DFT results

At the HSE06 ΔSCF level, an Al atom (bonded to 5 O at 1.81 to 1.91 Å; 2.1 Å from the defect's centre; 1.8 Å into the amorphous Al2O3 from the interface at the Ga face (0001) of GaN) at an O vacancy (charge 0; 0.8 Å into the amorphous Al2O3 from the interface at the Ga face (0001) of GaN) in a stack of GaN(0001)–Al2O3 interface structure (remark: atoms' shifts narrowly missed their lab check; one small model of the interface; the glass has partly ordered; the frozen core made Al's shifts 12% off in test molecules) shows an Al 2p core-electron binding energy shift (ΔCEBE), zeroed at the interior average of the amorphous Al2O3 film without the defect of -0.45 eV.